DFT results

With RPBE at r2SCAN's lattice, we obtain for the Be_i-In_Ga associate in wurtzite GaN (charge +2, Cs symmetry) a mean distance from Be to 3 N neighbours (for the defect's Be) of 1.667 Å.